First-principles data

aqueous [Cu(C6H4O2)2]²⁻, square planar, doublet, ligand bound by 4 phenolic O; ligand, in any protonation state: catecholate
functional: B3LYP-D4/C-PCM with 12 explicit outer waters
mean bond length from Cu to the ligand's phenolic O: 1.959 Å
number of H-bonds donated by the solute to the outer waters: 0.00
hydrogen-bond number N$_{HB}$ (donor: outer waters, acceptor: solute): 9